TlInZnSiTe4 (space group I222) by BEEF-vdW => ΔEf -0.3 eV per atom
MgK2ZnH2F4 (space group I4/mmm) by r²SCAN => hole effective mass (harmonic mean over directions) 3.073 m₀, frequency of the highest optical mode at Γ in the computed cell 1757 cm^-1